Calculated properties

We ran DFT (r2SCAN) on O at the (11-23)[1-100] symmetric tilt grain boundary in hcp Ru (substituting for Ru 0.6 Å from the boundary plane, one solute atom per 0.83 nm²) (remark: this method missed its lab check; the solute relaxes over 1 Å off that site) and found that its segregation energy from an interstitial site in bulk Ru (negative if bound) is -0.97 eV.